Simulation summary

- CO adsorbed on a (110) molybdenum surface already carrying 2.3 acetylacetonate groups per square nanometer, 1.75 nm² cell, acac: acetylacetonate: RPBE//rev-vdW-DF2 (remark: the same calculation in rev-vdW-DF2 missed its lab check on clean surfaces; the layer has a lower arrangement that the search missed; the clean surface's cell may differ in width) ΔE_ads relative to the clean surface (positive = weaker adsorption) 0.05 eV